Simulation summary

Formula, Symmetry, Case, Method, NH3 adsorption energy at a metal or metalloid cation site [eV]
chromium niobate, "P-421m, no. 113", "(110) surface, on: cation", r2SCAN meta-GGA, -1.82
beta-MnO2, P42/mnm, "(110) surface, on: cation", r2SCAN+U, -1.72
antimony pentoxide, "C2/c, no. 15", "(110) surface, on: cation", r2SCAN meta-GGA, -1.88
ZnTi5Nb6O26, P2/m, "(001) surface, on: cation", r2SCAN meta-GGA, -0.97
orthorhombic vanadium(III) phosphate, "Cmcm, no. 63", "(011) surface, on: cation", r2SCAN meta-GGA, -1.65